## Hg₃STeSe (P2₁)
r2SCAN+rVV10 results
formation energy referenced to the Cmc21 phases of Hg₃SSe₂ and Hg₃STe₂: 2.170 meV/atom